Calculated properties

nickel monosilicide (Pnma), self-supporting film (orientation (010), thickness 3 nm), 18 atomic layers, 300 K, current along [001] by r2SCAN (remark: not checked against measurements) -> ballistic conductance per width 16.1 G₀/nm, ballistic conductance per cross-sectional area 0.416 ×10¹⁵ S/m², ratio to the bulk's ballistic conductance per area 0.829, ratio to the bulk's conductivity (at the same constant relaxation time) 0.593
tantalum nitride (P-6m2), self-supporting film (orientation (10-10), thickness 1.27 nm), 10 atomic layers, unlike faces with the top one Ta-terminated, 300 K, current along [1-210] by r2SCAN (remark: not checked against measurements; a slightly lower magnetic state may exist) -> ballistic conductance per width (Fermi level shifted by -0.2 eV) 8.67 G₀/nm, ballistic conductance per width (Fermi level shifted by -0.1 eV) 8.44 G₀/nm, ballistic conductance per width (Fermi level shifted by +0.1 eV) 7.95 G₀/nm, ballistic conductance per width (Fermi level shifted by +0.2 eV) 7.30 G₀/nm